## bixbyite-phase In<sub>2</sub>O<sub>3</sub> (111) surface after fluorination (10.1 × 10¹⁴ F atoms/cm²), surface In atom (bonded to 4 F and 3 O; 2.1 Å below the surface's top heavy atom)
HSE06 ΔSCF on r²SCAN+rVV10 geometries results
remark: its lab check passed, but had no case like this; one of several forms of this termination
In 3d5/2 core-level shift with respect to the substrate line: 1.06 eV

## reaction Mo(CH2CHCH2)Cp(CO)2* → Mo(cyclo[CCHCHCHCH])(CH2CHCH2)(CO)2* + H* on Mo(321)
r²SCAN+rVV10//rev-vdW-DF2 results
remark: the same calculation in rev-vdW-DF2 missed its lab check; a lower path, on which other bonds change too, may exist; the barrier may be far too high, as the path may not begin at the reactant's lowest pose
activation energy (E<sub>a</sub>) relative to the adsorbed reactant state: 2.36 eV
transition-state energy referenced to the vapor-phase reactant: -3.99 eV

## InGaZnO<sub>4</sub> (amorphous), O atom (bonded to 3 In and 1 Zn; 2.69 Å from the defect) at an O vacancy holding one H (charge +1; as H on metal; the missing O was bonded to 2 In and 1 Zn; nearest metals In at 2.1 Å, In at 2.1 Å, Zn at 2.3 Å, Ga at 2.9 Å and Zn at 3.1 Å)
r2SCAN meta-GGA results
remark: such values missed their lab check; a learned potential made the glass; the structure isn't a minimum in HSE06
¹⁷O C_Q: -2.90 MHz
quadrupolar asymmetry parameter η<sub>Q</sub>: 0.76

## α-Al<sub>2</sub>O<sub>3</sub> (No. 167), Fe replacing Al (Fe<sub>Al</sub>), spin state with total moment 3 μB for defect charge +2 and 2 μB for defect charge +1
r2SCAN meta-GGA results
remark: such values missed their lab check
Franck–Condon shift d<sub>FC</sub> in charge state +2, from the geometry of charge state +1: 0.77 eV
Huang–Rhys factor in charge state +2, starting from the geometry of charge state +1: 9.1
effective phonon energy ħΩ in charge state +2, along the +2/+1 configuration coordinate: 70 meV
Franck–Condon shift d<sub>FC</sub> in charge state +1, from the geometry of charge state +2: 0.85 eV
Huang–Rhys factor in charge state +1, starting from the geometry of charge state +2: 9.6
effective phonon energy ħΩ in charge state +1, along the +2/+1 configuration coordinate: 75 meV

## adsorbed SiCl<sub>3</sub>CH<sub>3</sub> on Ru(0001)
RPBE//rev-vdW-DF2 results
remark: the same calculation in rev-vdW-DF2 missed its lab check
adsorption energy (negative values indicate binding): 0.50 eV
formation energy relative to CH<sub>4</sub>(g), SiH<sub>4</sub>(g), HCl(g) and H<sub>2</sub>(g): -1.46 eV

## electron-impact ion-pair formation from gas-phase SnI<sub>4</sub> giving SnI<sub>3</sub>⁺ and I⁻
r²SCAN-D4//ωB97X-D3(BJ) results
remark: not checked against measurements
0 K thermochemical limit for the reaction: 6.92 eV

## clean (111) surface of copper, (2,4-dimethylpentadienyl)(ethylcyclopentadienyl)ruthenium adsorbed, cell footprint 0.88 nm²
r²SCAN+rVV10 results
remark: crowded by its periodic images
shortest H–Cu distance between the molecule and the surface (H in the molecule, Cu in the surface): 2.24 angstrom
q<sub>Bader</sub> of the adsorbed molecule: -0.02 e

## Pd cluster with 2 atoms on H-covered Si(111), at one H per top Si atom, most stable isomer identified, with any surface reaction
HSE06+D3(BJ)//r²SCAN+rVV10 results
remark: the same calculation in r2SCAN+rVV10 missed its lab check; it reacts with the surface, and a lower structure may well be missing
average adatom–adatom binding energy per atom of the cluster, isolated-adatom reference (positive = attractive): 0.07 eV
mean adsorption energy per atom relative to free atoms (positive = exothermic): 3.11 eV

## gaseous NiH(acac), name: (acetylacetonato)hydridonickel
binary-encounter-Bethe (BEB) theory on Hartree-Fock orbitals with an ωB97M-V threshold results
remark: not checked against measurements; its ionization threshold is unsure; Hartree-Fock's electronic state may differ from DFT's
total EI cross section (10 eV): 0.192 Å²
total EI cross section (12 eV): 0.741 Å²
total EI cross section (15 eV): 1.86 Å²
total EI cross section (20 eV): 4.74 Å²
total EI cross section (30 eV): 9.61 Å²
total EI cross section (50 eV): 14.3 Å²

## gas-phase dissociative electron attachment e⁻ + IrCp(CO)(PMe3) → IrCp(PMe3)⁻ + CO
B2GP-PLYP-D3(BJ)//ωB97X-D3(BJ) results
remark: not checked against measurements
0 K thermochemical limit for the reaction: 2.55 eV

## Rb (Im-3m), r2SCAN structure
r²SCAN with spin–orbit coupling + Boltzmann transport with a constant mean free path results
remark: the same calculation in r2SCAN missed its lab check
ordinary R<sub>H</sub> (295 K, B → 0): -5.92 ×10⁻¹⁰ m³/C

## Pb (No. 225), (111) intrinsic stacking fault
PBEsol on r²SCAN geometries results
fault energy per unit area: 48.0 mJ/m²

## HfO<sub>2</sub> over a SiO<sub>2</sub> interfacial layer on Si(110), Si dangling bond (backed by three Si, a centre of the Pb family) near the interface, in the silicon layer, 0.9 Å away from interface 4 with SiO<sub>2</sub>, bottom (110) face
HSE06 hybrid DFT results
remark: one site in one model; this method failed its lab check
(+1/0) charge transition level above the Si VBM: 0.19 eV
trap depth below the Si conduction band, +1/0 transition: 0.94 eV
ε(+1/0) − E<sub>VBM</sub>, a-HfO<sub>2</sub>: 2.77 eV
conduction band minimum of amorphous HfO<sub>2</sub> minus the (+1/0) charge transition level: 2.78 eV
ε(+1/0) − E<sub>VBM</sub>, a-SiO<sub>2</sub>: 3.78 eV
conduction band minimum of amorphous SiO<sub>2</sub> minus the (+1/0) charge transition level: 3.69 eV

## AlRu (No. 221), ledge along [1-11] on the (110)-oriented surface, non-reconstructed (3 2 -1) vicinal slab, 1 ML step height, 6.1 Å terrace width
RPBE on rescaled PBEsol geometries results
remark: such dipoles came out smaller than the few measured ones
electric dipole moment of one repeat length of step (positive for work function change ΔΦ < 0): 0.092 D

## CH<sub>3</sub>CHCH<sub>2</sub>* → CH<sub>2</sub>CHCH<sub>2</sub>* + H* step on the Si-terminated PtSi(011) slab (axes b < a < c)
RPBE//rev-vdW-DF2 results
remark: not checked against measurements
ΔE<sub>r</sub> (each adsorbed species calculated separately): 0.14 eV

## amorphous In-Ga oxide (In:Ga = 1:2), In atom (bonded to 6 O; 3.93 Å from the defect) at an O vacancy holding one H (charge +1; as H on metal; the missing O was bonded to 1 In and 2 Ga; nearest metals Ga at 1.9 Å, Ga at 2.0 Å, In at 2.3 Å, In at 3.3 Å and Ga at 3.5 Å)
r2SCAN meta-GGA results
remark: such values missed their lab check, which had only other elements; a learned potential made the glass; the sign means little, as η is near 1
C_Q(¹¹⁵In): -165 MHz
quadrupolar asymmetry parameter η<sub>Q</sub>: 0.91

## a free-standing (001) film of 6 cation layers cut from polar orthorhombic (Pca21) Hf0.5Zr0.5O2, polar axis c, Hf and Zr in alternate planes, 1×2 cell, with 3 × (F⁻ added on the positive face and O replaced by F on the negative face) per 53 Å² cell
r²SCAN+rVV10 results
remark: not checked against measurements; includes the effect of the field from its faces' net charge; it may have no barrier to the lower form; rough, as the bare film leaves this phase; only metastable
E(modified film + released H<sub>2</sub>O) − E(bare film + consumed HF), per pair of charges added to the faces: -2.732 eV

## 4H-SiC (No. 186), Cu replacing Si (Cu<sub>Si</sub>), at the h site of Si, total magnetic moment 3 μ_B for q = 0 and 2 μ_B for q = -1
HSE06 hybrid DFT results
remark: such energies were too low in their lab check
vertical luminescence energy for conduction-band electron capture, initial defect charge 0: 1.63 eV
vertical defect-to-conduction-band transition energy, initial charge -1: 2.17 eV
vertical emission energy for radiative hole capture at charge state -1: 0.97 eV
vertical photoionisation energy for hole release from charge state 0: 1.51 eV

## Al- and V-codoped o-HfO<sub>2</sub> (Pca2₁), Al at 6.25% and V at 6.25% of the cation sublattice, no applied stress, random alloy modelled by one Hf<sub>28</sub>Al<sub>2</sub>V<sub>2</sub>O<sub>64</sub> SQS, single-domain, axis convention: 1 the longest axis, 3 parallel to P on the fluorite-referenced branch
DFT (PBEsol) results
remark: not checked against measurements
elastic tensor component C<sub>11</sub>: 257 GPa
elastic tensor component C<sub>22</sub>: 365 GPa
elastic tensor component C<sub>33</sub>: 358 GPa
elastic tensor component C<sub>23</sub>: 124 GPa
elastic tensor component C<sub>13</sub>: 70 GPa
elastic tensor component C<sub>12</sub>: 110 GPa

## TiN (Fm-3m), free-standing 0.94 nm diameter [111] nanowire, 54 atoms per repeat, as Ti27N27
PBEsol on rescaled r²SCAN geometries results
remark: this method missed its lab check on elements' work functions
electron work function: 3.21 eV

## V_O defect in the interface region of Al<sub>2</sub>O<sub>3</sub> on Ge(001), in amorphous Al<sub>2</sub>O<sub>3</sub>, 3.5 Å from interface 1 (Al<sub>2</sub>O<sub>3</sub> on the top Ge(001) surface), site bonded to 3 Al
HSE06 hybrid DFT results
remark: one site in one model; includes a wider rearrangement of the stack; not converged with the cell's size; a lower structure may be missing; this method missed its lab check
effective correlation energy U_eff at charge state +1: -1.80 eV

## β-Si3N4 (P63/m), N on Si's site, charge -2, spin 1/2, about C1 symmetry, nucleus: N with 1 N at 1.43 Å and 2 Si at 1.73 to 1.78 Å, 1.43 Å from the atom with the most spin
HSE06 hybrid DFT results
¹⁴N isotropic hyperfine coupling constant: -3.50 MHz
¹⁴N anisotropic hyperfine constant b (A∥ = a + 2b): 3.75 MHz
¹⁴N NQCC: 4.17 MHz
electric field gradient asymmetry parameter: 0.89
Voronoi spin population of the atom: 0.065 electrons
s contribution to the site's PAW-sphere spin magnetisation: -0.001 electrons

## N adatom overlayer on W(110), 1.14 nm² of surface per periodic cell
rev-vdW-DF2 results
ΔE<sub>f</sub> per adsorbate at 14.1 nm^-2 vs. N<sub>2</sub>(g), mean: -1.37 eV

## alpha-quartz SiO<sub>2</sub>, complex of Mg replacing Si and Sn replacing Si (Mg<sub>Si</sub>–Sn<sub>Si</sub>), spin state with total moment 0 μB for defect charge 0 and 1 μB for defect charge -1
HISS results
remark: it has rearranged away from the named sites; a lower electronic state was found; such values missed their lab check
vertical luminescence energy for conduction-band electron capture, initial defect charge 0: 0.79 eV
vertical photoionisation energy for hole release from charge state 0: 8.19 eV

## gas-phase reaction Sc(OiPr)3 + H2O → Sc(OH)(OiPr)2 + iPrOH
transition-state theory on PBE0-D3(BJ) results
remark: not checked against measurements; the saddle lies below the separated products; the reactants first form a complex; the barrier from the reactants' complex may be much higher
log10(k′/s⁻¹), with k′ the pseudo-first-order rate constant at 100 Pa co-reactant and 400 °C: 6.5

## amorphous Ta2O5 with 4.7 OH per nm², full inhibitor layer of aniline (bound by aniline + OH* → C6H6N* + H2O), 1.27 nm² cell, 3.9 molecules per nm²
r²SCAN+rVV10 results
remark: one patch of a glass that a learned potential made; the full layer is unfavourable at 200 °C and 100 Pa; the slab has a lower form
highest occupied level of the slab relative to vacuum: -4.81 eV
slab CBM vs. vacuum: -3.19 eV

## Al<sub>3</sub>YN<sub>4</sub> (No. 8), Hf replacing Y (Hf<sub>Y</sub>), ordered alloy
r2SCAN meta-GGA results
number of unpaired electrons (q = +1): 0.0
number of unpaired electrons (q = 0): 1

## Al<sub>3</sub>Pd<sub>2</sub> (No. 164), exchange of a host Al atom with a neighboring Al vacancy, Al(2d) → equivalent Al(2d), d = 2.86 Å, jump vector (0.33, 0.67, -0.29) in units of a, b, c
RPBE + a wind-force scattering model results
remark: the same calculation in r2SCAN missed its lab check; its sign is often wrong in transition metals
electron-wind coefficient K = Z*<sub>wind</sub> ρ for current along the jump (negative for a push along the electron flow): -132 μΩ-cm

## the aqueous cleavage of the Si-H bond of Si(AsH2)(SiH3)(OH)-H (a cluster model of silicon with arsenic) by F⁻, 3 further explicit waters, etchant at 1 mol/L, associative path
ωB97M-V/SMD//B3LYP-D4 results
remark: this method missed its lab check
ΔE‡_elec(gas) contribution to ΔG‡ (25 °C): -41.9 kJ/mol
continuum solvation component of the Gibbs free energy barrier at 25 °C: 65.6 kJ/mol
ZPE correction to the activation free energy at 25 °C: 0.8 kJ/mol
thermal enthalpy term ΔH‡_therm of the Gibbs energy of activation at 25 °C: -4.8 kJ/mol
entropic contribution (−TΔS‡) to the Gibbs free energy of activation at 25 °C: 65.9 kJ/mol

## free-standing wurtzite (P6_3mc) AlN(11-20) slab with 8 cation layers, zero adsorbate coverage
r²SCAN on r²SCAN+rVV10 geometries results
remark: not checked against measurements
γ<sub>surf</sub> (mean of both faces): 2.54 J m-2
energy relative to bulk wurtzite (P63mc): 529.6 meV per cation
abs(E<sub>vac</sub>(top face) − E<sub>vac</sub>(bottom face)): 0.01 eV

## scandium-doped tetragonal HfO<sub>2</sub> (P42/nmc), 6.25% of cation sites, with O vacancies on 1.56% (compensating) plus 1.56% (uncompensated) of O sites, unstressed, disorder represented by a single Hf<sub>30</sub>Sc<sub>2</sub>O<sub>62</sub> quasirandom cell
HSE06 hybrid DFT results
remark: the same calculation in r2SCAN+rVV10 missed its lab check; the tetragonal cell is distorted, and is tetragonal only on average
tr(ε^S)/3 (static, relative): 28.2
lowest principal static κ at fixed strain: 19.8
second-largest principal static permittivity at constant strain: 28.6
highest principal component of the static clamped-strain permittivity: 36.2

## zinc-blende SiGe (F-43m), vacancy of Ge next to interstitial F, an ordered alloy, charge -2, spin 1/2, about Cs symmetry, nucleus: Ge with 3 Si at 2.39 to 2.45 Å, with the most spin, mean of 2 alike
HSE06 hybrid DFT results
remark: the isotropic part lacks core polarization
⁷³Ge isotropic HF parameter a: -217 MHz
⁷³Ge axial hyperfine parameter b (defined by A∥ = a + 2b): -9.32 MHz